{"formula": "OH-terminated amorphous SiO2 (4.1 OH nm⁻²)", "case": "reaction [C5H9O2]* + Mo(CO)6 → [C5H9O2]Mo(CO)5* + CO at a full inhibitor layer of pivalic acid (bound by tBuCOOH + OH* → C5H9O2* + H2O; 2.8 per nm²), less one molecule per cell,, at a gas pressure of 10 Pa, in a 1.45 nm² simulation cell", "xc": "transition-state theory on r2SCAN+rVV10", "remark": "not checked against measurements; an unconfirmed saddle; one patch of a glass that a learned potential made; the slab has a lower form; with estimated vibrations", "Arrhenius E_a of the reaction from the adsorbed state at 250 °C [eV]": 1.31, "log10 of the forward prefactor in s⁻¹ at 250 °C, with the adsorbed state as the initial state": 12.7, "log10 of the first-order rate constant for reaction of the adsorbed species, in s⁻¹, at 250 °C": 0.1, "log10 k_r (reverse reaction, k_r in s⁻¹) at 250 °C": 8.9, "log10 of the reaction probability per impingement at T = 250 °C": -11.0}
{"formula": "a-Si3N4 slab terminated by NH2 (4.3 nm⁻²) and NH (4.3 nm⁻²)", "case": "reaction N-H* + HfCl4 → N-HfCl3* + HCl at a full inhibitor layer of 1,2,4-triazole (bound by triazole + NH2* → C2H2N3* + NH3; 3.4 per nm²), at a gas pressure of 10 Pa, in a 1.16 nm² simulation cell", "xc": "transition-state theory on HSE06-D3(BJ)//r2SCAN+rVV10", "remark": "not checked against measurements; its edge-sharing tetrahedra may be unusually reactive; one patch of a glass that a learned potential made; the slab has a lower form; with estimated vibrations", "Arrhenius E_a of the reaction from the adsorbed state at 250 °C [eV]": 1.93, "log10 of the first-order rate constant for reaction of the adsorbed species, in s⁻¹, at 250 °C": -5.5, "log10 k_r (reverse reaction, k_r in s⁻¹) at 250 °C": 7.6, "activation energy from the local Arrhenius slope for gaseous product desorption at 250 °C [eV]": 0.31, "log10 of the rate coefficient for desorption of the gaseous product in s⁻¹ at 250 °C": 12.8, "log10 of the reaction probability per impingement at T = 250 °C": -8.2}